Calculations on the point defect Hf_Ag in AgBC4N4 (space group P-43m) (1 of 4 replaced) with AM05 yield a net spin moment of the cell of 0.998 μB and a largest spin moment on one atom of 0.355 μB.

With WC, we obtain for Cl substituting for C in Al4CO4 (space group Cmc21) (1 in 4) (remark: doubtful: it includes the strain energy of another functional's geometry) a substitution energy of 2.18 eV.